First-principles data

Crystal & Space group & System & Theory & Remark & κL at 200 K [W/mK] & κL at 400 K [W/mK] & κL at 600 K [W/mK] \\
\hline
4H-SiC & P63mc & Ni on C's site, 4H polytype, quasi-cubic (k) C site, neutral, 1e20 defects/cm³, averaged over directions & r2SCAN + T-matrix and Boltzmann transport & this method missed its lab check & 179 & 95.4 & 69.8 \\